Computed values

Crystal; Case; Theory; Remark; Result
monolayer SnO/In (001); -; r²SCAN+rVV10 with HSE06 band edges; this method failed a lab check: a barrier's change between two contacts, against spectra; "barrier height Φ_Bn 1.639 eV; barrier height Φ_Bp 2.349 eV"
orthorhombic K2PtS2 (011) with a cubic CoSi2 (110) overlayer; -; r²SCAN+rVV10; -; "smallest cross-interface atomic separation 2.46 Å; interfacial dipole energy 3.00 eV"
cubic TiN (100) with a cubic CoSi (100) overlayer; -; r²SCAN+rVV10; -; "interfacial work of separation 2.64 J m-2; smallest cross-interface atomic separation 1.98 Å; contact potential difference V_CPD 1.81 eV"
Pm-3m Sc3InN(110) on Pnma LaYO3(001); -; r²SCAN+rVV10 with HSE06 band edges; this method failed a lab check: a barrier's change between two metals on one substrate; "barrier height Φ_Bn 1.22 eV; barrier height Φ_Bp 5.14 eV"
hexagonal LaGa2 (10-11)/tetragonal ScPO4 (100); -; r²SCAN+rVV10 with HSE06 band edges; this method failed a lab check: a barrier's change between two metals on one substrate; "barrier height Φ_Bn 1.94 eV; barrier height Φ_Bp 4.77 eV"
tetragonal HgCdTe2 (100) [zincblende (110)]/chalcopyrite ZnSnSb2 (110) interface, fit 2; -; r²SCAN+rVV10; not checked against measurements; "valence band offset E_v(film) − E_v(substrate) -0.52 eV; conduction band offset E_c(film) − E_c(substrate) -0.53 eV"
tetragonal ZnSnP2 (110) with a tetragonal InGaAs2 (112) [zincblende (110)] overlayer, fit 3; -; r²SCAN+rVV10; -; "interfacial work of separation 1.68 J m-2; min. cross-interface atomic distance 2.36 Å; dipole at the interface -0.18 eV"
tetragonal TeO2 (100) with a tetragonal Ba2HfS4 (001) overlayer; -; r²SCAN+rVV10; -; "interfacial work of separation 0.67 J m-2; smallest cross-interface atomic separation 2.51 Å; interfacial dipole energy -0.69 eV"
zinc-blende AlSb (110)/chalcopyrite ZnSnSb2 (110) interface; -; r²SCAN+rVV10 with HSE06 band edges; not checked against measurements; "valence band offset E_v(film) − E_v(substrate) -0.58 eV; conduction band offset E_c(film) − E_c(substrate) 0.61 eV"
AuSn/InGaAs2 (001) interface; -; r²SCAN with HSE06 band edges; this method failed its lab check; "barrier height Φ_Bn 0.10 eV; barrier height Φ_Bp 0.41 eV"
rock-salt LiF (100) with a hexagonal Hf2S (0001) overlayer; -; r²SCAN+rVV10; this method failed a lab check: work of separation; interfacial work of separation 0.44 J m-2
interstitial Na atom at the GaP-on-Si(001) interface; 1.69·10¹⁴ at./cm²; DFT-r2SCAN; -; "energy change on moving the impurity from bulk silicon to the interface 0.02 eV; segregation energy from bulk GaP -0.19 eV; impurity energy in bulk GaP relative to bulk silicon 0.20 eV"